Simulation summary

formula; symmetry; system; method; remark; calculated electronic band gap [eV]
TaNi4Ga; C2/m; (100) surface, 8.5 Å film; HISS; -; 0.0
MgPd4Sn2; #166; (0001) facet, film 14.5 angstroms in thickness; HISS; -; 0.0
Rh2PdZn3; #123; -; SOGGA; -; 0.0
Ba6Au2Al; Fmmm; (100) surface, 11.4 Å film; HISS; -; 0.0
Sr2ZnGeN; #11; -; HSE; -; 0.0
Sr3Si2As4; #15; (001) facet, film 9.3 angstroms in thickness; DFT-LDA; -; 1.0
In2GaScO6; P1; -; GGA-PBEsol; doubtful: it relaxed to a cell whose proportions differ from the given one's by over 8%; 1.9
lithium azide (LiN3); -; (010) facet, film 8.2 angstroms in thickness; GGA-PBEsol; -; 3.7
Mg3Ga; -; (111)-oriented film, about 12 Å thick, with aluminum in place of the outermost gallium; SCAN+rVV10; -; 0.0
YZr2N3; #139; (001) facet, film 7.0 angstroms in thickness; HSE; -; 0.0
Ta2TiNb3Mo10; #38; -; GGA-PBEsol; -; 0.0
iridium trioxide; #167; (11-20) facet, film 9.6 angstroms in thickness; HSE; -; 0.0
MgAgZn2; #119; (100) facet, film 4.1 angstroms in thickness; MGGAC; -; 0.0
Ba2Li2HfS5; #12; -; r²SCAN; -; 1.4
Sr6RhSb2; #189; (10-10) facet, film 7.5 angstroms in thickness; GGA-PBEsol; -; 0.0
ZnAlPS; -; (11-20)-oriented film, film thickness ~13 Å, plane indexed on the ordered lattice, Sb replacing the outermost P atoms; sX-LDA; -; 1.9